First-principles data

rev-vdW-DF2 gives the band of the Hf-O stretch of OH bonded to Al and Hf (mixed with the Al-O stretch of OH bonded to Al and Hf; one mode per cell) at the reacting site after the step Hf-O-H* + AlMe3 → Hf-O-AlMe2* + CH4 (earlier: HfCl4 binds at O-H and loses Cl as HCl, then H2O replaces the grafted group's Cl with OH, releasing HCl (three times)) on α-cristobalite SiO2(101) slab bearing 4.9 single silanols (≡Si-OH) per square nanometer of surface (1.6 nm² supercell) (remark: the product may have lower forms) a mean length of the stretching bonds of 2.078 Å.